Calculated properties

GaBN2 [P-4m2]
functional: mBEEF
remark: doubtful: the cell and its end members may not have kept one structure
energy of mixing from BN and GaN in the F-43m structure: 345.7 meV/atom